MACE-MPA-0 (machine-learned potential) gives Ti2Co2In (space group P4/mbm) a B_0 of 129 GPa.

PBEsol predicts that CaMn2Bi2 (space group No. 164) (remark: not the ground state) has a mass density of 7.130 g/cm³.

GW (G₀W₀@PBEsol) gives PbMgS2 (space group P3m1) a calculated direct band gap of 2.401 eV.

r²SCAN gives Cs2Te3 (space group No. 36) (+2% axial strain in the [100] direction) a V/N of 47.5 Å³/atom.

MACE-MPA-0+D3(BJ) (machine-learned potential) gives Hf4ZrTiS2Se10 (space group P1) (+2% biaxial strain in the (001) plane) a V/N of 23.8 Å³/atom.

PBEsol predicts that RuNiF6 (space group No. 148) (cell parameters taken from FeNiF6) has an electronic DOS in a window of about ±0.2 eV centered on the Fermi energy of 0.556 states/eV per atom, a spin polarisation of the electronic states near the Fermi level of -99.82 % and a largest atomic spin magnetic moment of 1.679 Bohr magnetons.

SevenNet-0+D3(BJ) (machine-learned potential) predicts that dimorphite (As4S3) (space group Pnma) (+0.5% biaxial strain in the (001) plane) (remark: doubtful: it relaxed to a cell whose proportions differ from the given one's by over 8%) has an E_strained − E_unstrained of 0.061 meV/atom and a ⟨σ_∥⟩ (tension positive) of 0.075 GPa.

PBEsol gives PtCoO2 (space group No. 166) (-1.5% axial strain in the [0001] direction) an electronic DOS in a window of about ±0.2 eV centered on the Fermi energy of 0.152 states/eV per atom, a ⟨v_F⟩ of 6.763 10⁵ m/s, an E_strained − E_unstrained of 3.999 meV/atom and an applied uniaxial stress (σ > 0 for tension) of -8.619 GPa.

r²SCAN predicts that Fe2S3 (space group No. 167) has a V/N of 13.7 Å³/atom.

r²SCAN gives Ti6Al3C2N (space group P6322) (-1.5% biaxial strain in the (0001) plane) a lattice parameter a of 5.186 Å, a length of lattice vector c of 13.73 Å, a mass density of 4.220 g/cm³, a mean distance to the closest neighbouring atom of 2.270 Å, a shortest Al–X distance (X in the first shell) of 2.847 Å and a maximum first-shell Al–neighbour separation r_max of 2.995 Å.

PBEsol gives Hf2Co3Ni4 (space group C2/m) (-2.4% biaxial strain in the (010) plane) an electronic DOS in a window of about ±0.2 eV centered on the Fermi energy of 0.919 states/eV per atom, a spin polarisation of the electronic states near the Fermi level of -21.22 %, a largest atomic spin magnetic moment of 0.895 Bohr magnetons, an E_strained − E_unstrained of 16.13 meV/atom and a ⟨σ_∥⟩ (tension positive) of -8.904 GPa.

Experimentally, UCu2Ge2 (ThCr2Si2 type, I4/mmm) has a band gap of 0 eV (a metal, no gap). PBEsol+SOC gives UCu2Ge2 (space group No. 129) a calculated E_gap of 0.00 eV.